Computed values

single Sn-for-Ti substitution 3.1 Å under the mixed Si–Ti termination of TiSi(210), in the b < c < a setting by BEEF-vdW on rescaled rev-vdW-DF2 geometries (remark: the same calculation in rev-vdW-DF2 missed its lab check on pure metals) -> ΔE_sub for host + α-Sn(s) → Sn-substituted host + Ti(s) 4.03 eV, E_seg (vs. equivalent site 5.1 Å deep, negative when this site is preferred) -0.63 eV
Ag_Mo defect 4.6 Å beneath the Si-terminated hexagonal MoSi2(10-11) surface by rev-vdW-DF2 (remark: this method missed its lab check on pure metals) -> substitutional formation energy E_form (Ag supplied by solid silver, Mo removed to solid molybdenum) 3.34 eV